First-principles data

We ran MACE-MPA-0 (machine-learned potential) on ordered In<sub>0.5</sub>GaAl<sub>0.5</sub>S<sub>3</sub> (R3) and found that its lowest zone-centre optic mode frequency (negative when imaginary) is 62.59 cm⁻¹.

We ran SevenNet-l3i5 (machine-learned potential) on GaCu<sub>2</sub>Zn (P4/mmm) and found that its lowest zone-centre optic mode frequency (negative when imaginary) is 99.07 cm⁻¹.

When KCaZrTaO<sub>6</sub> (F-43m) is calculated with AM05, the lowest zone-centre optic mode frequency (negative when imaginary) is -176.9 cm⁻¹.

We ran PET-MAD-S 1.6 (machine-learned potential) on KInF<sub>4</sub> (I-4m2) and found that its lowest zone-centre optic mode frequency (negative when imaginary) is -143.7 cm⁻¹.

When TiSiO<sub>4</sub> (Cmmm) is calculated with DFT-r2SCAN, the lowest zone-centre optic mode frequency (negative when imaginary) is 121.6 cm⁻¹.

When TiSi (Cmmm) ((100)-plane biaxial strain: +2.4%) is calculated with PET-OMAD-S (machine-learned potential), the lowest zone-centre optic mode frequency (negative when imaginary) is 142.1 cm⁻¹.

We ran MACE-MPA-0 (machine-learned potential) on Heusler TiAlRu<sub>2</sub> and found that its lowest zone-centre optic mode frequency (negative when imaginary) is 199.6 cm⁻¹.

We ran DFT-PBEsol on wurtzite ZnS (P63mc) and found that its lowest zone-centre optic mode frequency (negative when imaginary) is 69.09 cm⁻¹ and its average high-frequency dielectric constant is 5.991. Experiment gives ZnS (phase not stated) an electronic permittivity of 5.2 (optical dielectric constant).

We ran PET-OMAD-S (machine-learned potential) on In<sub>2</sub>AlPSb<sub>2</sub> (P3m1) and found that its lowest zone-centre optic mode frequency (negative when imaginary) is 37.29 cm⁻¹.

We ran PET-MAD-S 1.6 (machine-learned potential) on Na2HCl (R-3m) and found that its lowest zone-centre optic mode frequency (negative when imaginary) is 128.3 cm⁻¹.

We ran DFT-PBE on Mg2AsBr (R3m) and found that its lowest zone-centre optic mode frequency (negative when imaginary) is 47.65 cm⁻¹.

When CdMnO<sub>2</sub> (R3m) is calculated with MACE-MPA-0 (machine-learned potential) (remark: not the ground state), the lowest zone-centre optic mode frequency (negative when imaginary) is 66.01 cm⁻¹.